Q: What does DFT-PBEsol give for Hg4Sn4PNAs6 in P1 (remark: doubtful: the result may have an error that comes from the set-up or the analysis)?
A: The average distance from the Hg site to its first coordination shell is 2.542 Å.

Task: estimate the DFT-r2SCAN result for Ba2Ca2Hg2AsPBi2 in Cm (remark: doubtful: the result may have an error that comes from the set-up or the analysis).
Answer: average distance from the Hg site to its first coordination shell 2.943 Å

Q: What does DFT-r2SCAN give for SrHg2Sn2 in P21/m?
A: The average distance from the Hg site to its first coordination shell is 3.009 Å.